DFT results

Task: estimate the optB88-vdW//rev-vdW-DF2 result for the reaction CCC(C)O* → CCCC* + O* on Ru(10-11) (remark: not checked against measurements).
Answer: reaction energy (each species adsorbed separately) -0.49 eV

Q: What does optB88-vdW//rev-vdW-DF2 give for the surface reaction MoN(CO)_ads → Mo(CO)_ads + N_ads on single-crystal Mo(110) (remark: this method puts whole depositions too far uphill)?
A: The reaction energy (each species adsorbed separately) is 0.44 eV.